[PBE+D3(BJ)] CaCl2 [R-3m], on the lattice of CdCl2: me* = 0.80 m_0
[rVV10] WMo3Se2Te6 [Imm2], +2.25% [001]/[100] shear strain (remark: doubtful): me* = 0.80 m_0
[PBE] Ge5SiN8 [I-4]: me* = 0.24 m_0
[PBE] Cs2SnI6 [Fm-3m], uniaxial strain ε = -1.5% along [111] (remark: doubtful: the gap is so narrow that the bands may be inverted): me* = 0.25 m_0
[PBE] SnZnSeTe [P3m1]: me* = 0.33 m_0
[PBE] 10H-SiC [P3m1], at 10 GPa: me* = 0.48 m_0 [expt.: SiC (phase not stated) at ambient pressure: electron mass = 0.6 m_e]
[PBE] AlBNP [P3m1], -1% biaxial strain in the (0001) plane: me* = 0.43 m_0
[PBE] Ca2TiPbO6 [Amm2]: me* = 0.55 m_0
[PBEsol] LaScAl2O6 [Imm2]: me* = 1.60 m_0
[r2SCAN] CsYCdSe3 [Cmcm], +3.6% [010]/[001] shear strain (remark: doubtful): me* = 0.62 m_0
[PBEsol] Al7As6Sb [I-4m2]: me* = 0.34 m_0
[PBEsol] cubic CaZrO3 [Pm-3m]: me* = 0.50 m_0
[SCAN] Pb2HfTiO6 [I4mm] (remark: doubtful): me* = 0.94 m_0
[PBEsol] Zr3SiO8 [Pmmm], fixed Zr3TiO8 cell: me* = 0.97 m_0
[PBEsol] CuGaW2O8 [P2]: me* = 1.55 m_0
[PBE] InScN2 [Cm]: me* = 0.32 m_0
[PBE] HfSnS4 [P3m1], under biaxial strain of +1% in the (0001) plane: me* = 0.57 m_0
[PBE] HfSn3S8 [R-3m], uniaxial strain ε = -1.5% along [1-100]: me* = 0.41 m_0
[SCAN] AuCl, 2D form, in-plane εxx = εyy = +1% (remark: doubtful: the differences between the cells may be largely numerical noise or rounding): me* = 3.03 m_0
[PBE+D3(BJ)] Sn3S4Se2 [Cm], -0.75% biaxial strain in the (001) plane (remark: doubtful): me* = 0.34 m_0
[PBE+D3] Sn2SSe3 [P-3m1], at 1 GPa: me* = 0.30 m_0
[r²SCAN+rVV10] α-GeSe [Pnma], uniaxial strain ε = -0.75% along [001]: me* = 0.25 m_0
[PBEsol] Hf2ZrGe2O10 [R3m]: me* = 0.75 m_0
[PBE] Mn2SnMoO7 [Cm], under biaxial strain of +2% in the (001) plane (remark: doubtful): me* = 1.75 m_0
[r2SCAN] ZrSiO4 [P21212]: me* = 1.00 m_0
[LDA] Sn3N4 [P31c]: me* = 0.11 m_0
[PBEsol] K2Li8NbVO10 [P1] (remark: doubtful): me* = 8.75 m_0
[r2SCAN] Y2Ga2AlInN6 [P1], +0.8% biaxial strain in the (001) plane: me* = 0.36 m_0
[LDA] MgGeO2 [C2/m]: me* = 0.51 m_0
[PBEsol] MgHF [F-43m] (remark: doubtful): me* = 0.46 m_0
[PBEsol] Mg5ZnSe6 [C2/m]: me* = 0.30 m_0
[rSCAN] InAlO3 [R3m]: me* = 0.32 m_0